HSE06 gives W5O2N6 (P63/mmc) a net magnetic moment of 0.0 μB per atom.

r2SCAN+rVV10 gives Sc2CHF (P-3m1) a net magnetic moment of 0.0 μB per atom.

r2SCAN predicts that PdFeAs (I-4m2) has a net magnetic moment of 0.0 μB per atom.

r2SCAN predicts that Ga2Ir2Mn4C (P4/mmm) has a net magnetic moment of 0.0 μB per atom.

r2SCAN predicts that YFeRhGe2 (P4/nmm) has a net magnetic moment of 0.6 μB per atom.

r2SCAN+rVV10 predicts that Fe2NbIn (P3m1) (remark: the magnetic order is undecided) has a net magnetic moment of 0.5 μB per atom.

r2SCAN predicts that Cu5Si2S (R-3m) has a net magnetic moment of 0.0 μB per atom.

r2SCAN predicts that ordered MnNiGe0.5Si0.5 (Pmc21) has a net magnetic moment of 1.1 μB per atom.

r2SCAN+U gives Fe5O8 (P-1) a net magnetic moment of 0.3 μB per atom.

HSE06+D3 gives MnTiTe2 (Pbcn) a net magnetic moment of 0.0 μB per atom.

r2SCAN+rVV10 gives SnLu2O4 (R-3) a net magnetic moment of 0.0 μB per atom.

r2SCAN+rVV10 gives Mn2Zn11Ba2As2Te6Se6 (P2221) a net magnetic moment of 0.0 μB per atom.

r2SCAN+U+rVV10 predicts that CrCuF8 (Cmcm) (remark: the magnetic order is undecided) has a net magnetic moment of 0.1 μB per atom.

r2SCAN gives HfY2O5 (P-1) a net magnetic moment of 0.0 μB per atom.

r2SCAN predicts that IrMnLa2N4 (C2/m) has a net magnetic moment of 0.0 μB per atom.

r2SCAN gives RuPtCu2O5 (P2/m) a net magnetic moment of 0.1 μB per atom.

r2SCAN predicts that CuPd4Ni3 (P4mm) (remark: the magnetic order is undecided) has a net magnetic moment of 0.4 μB per atom.

r2SCAN predicts that Al2YO3N (Cmcm) has a net magnetic moment of 0.0 μB per atom.

r2SCAN+rVV10 predicts that AlMn3As3 (P42/mnm) has a net magnetic moment of 0.0 μB per atom.

r2SCAN+rVV10 gives VCuBiO6 (Pc) a net magnetic moment of 0.0 μB per atom.

r2SCAN gives Cr2Se3 (P-31c) a net magnetic moment of 1.2 μB per atom.

r2SCAN+rVV10 predicts that GaSb3O6 (P-1) has a net magnetic moment of 0.0 μB per atom.

PBEsol gives GaMn3Zr2 (P63/mmc) a net magnetic moment of 0.0 μB per atom.

r2SCAN gives Ga8RhSc4Li19 (F-43m) a net magnetic moment of 0.0 μB per atom.

r2SCAN gives Be4Si2BPN8 (P1) a net magnetic moment of 0.0 μB per atom.

r2SCAN+rVV10 predicts that ordered GaSe0.75S0.25 (P3m1) has a net magnetic moment of 0.0 μB per atom.

r2SCAN gives NiVSi2 (Pnma) a net magnetic moment of 0.0 μB per atom.

rev-vdW-DF2 gives PdGeS3 (C2/m) a net magnetic moment of 0.0 μB per atom.

r2SCAN gives PbTl5Si3 (Cmce) a net magnetic moment of 0.0 μB per atom.

r2SCAN+rVV10 predicts that AlRu3Sb4 (Pm) has a net magnetic moment of 0.0 μB per atom.

r2SCAN+U gives NiLu2O4 (P21) a net magnetic moment of 0.0 μB per atom.

r2SCAN gives Rh2BaSiS6 (C2/m) a net magnetic moment of 0.0 μB per atom.